DFT results

## Li5Al3Si2As2 in I-4m2
HSE06 results
computed band gap: 0.98 eV

## ScLiCl4 in P2/m
r2SCAN+rVV10 results
density: 2.39 g/cm³
energy above competing phases: 17 meV/atom
cohesive energy: 4.21 eV/atom